Calculated properties

| Compound | Space group | Method | Result | expt. |
|---|---|---|---|---|
| BaCuTe2S4 | I-42m | r2SCAN | mean atomic volume 24.6 Å³/atom | - |
| Ti3Nb2Zn3 | Immm | r2SCAN | E_f -0.14 eV per atom | - |
| Pt4Zn4Ga3 intermetallic | Immm | r2SCAN | small-sphere absorption in water over the 400–700 nm range 17 μm²/μm³; small-sphere absorption in water over the 700–1350 nm range 6.1 μm²/μm³ | - |
| lanthanum indium oxide (La3InO6) | Cmc2_1 | r2SCAN | elastic tensor component C44 38.1 GPa; elastic tensor component C55 37.1 GPa; elastic tensor component C66 36.0 GPa | - |
| Ca2N2F | C2/c | HSE06 | computed energy band gap 0.00 eV | - |
| 6R-TaSe2 | R3m | r2SCAN+rVV10 | log-log slope of magnetic moment versus volume 1.33; incompressibility K 37.0 GPa | TaSe2 (phase not stated): bulk modulus = 44 GPa |
| Ca2ZnSbP | P2_1/m | r2SCAN+rVV10 | elastic tensor component C11 64.0 GPa; elastic tensor component C12 27.4 GPa; elastic tensor component C13 22.6 GPa; elastic tensor component C22 118 GPa; elastic tensor component C23 24.0 GPa; elastic tensor component C33 62.1 GPa | - |
| MnIrGe2 | Pmmn | r2SCAN | E_f -0.17 eV per atom | - |
| BaPtGa2 intermetallic | Cmcm | r2SCAN | magnitude of e²qQ/h at the Ga site 28.4 MHz; max. NQR freq. (Ga) 14.2 MHz | - |
| sodium ruthenium oxide (Na2RuO3) | C2/c | r2SCAN shifted to the HSE06 gap | computed onset energy in excess of the band gap Eg 0.01 eV; direct optical absorption onset E_onset at 10 μm⁻¹ 2.15 eV; direct absorption coefficient at 589 nm 0.00 per μm; ideal solar conversion efficiency of a 0.5 micron thick PV cell without phonon-assisted absorption 19.6 % | - |
| Ca3Al2P4 | Pnnm | r2SCAN shifted to the HSE06 gap | na(589 nm) 3.02; refractive index nb at 589 nm 3.06; refractive index nc at 589 nm 3.16 | - |
| CaScIn2 intermetallic | Fm-3m | r2SCAN | reflectivity at 450 nm 58 %; reflectivity at 550 nm 57 %; reflectivity at 633 nm 51 %; reflectivity at 650 nm 50 % | - |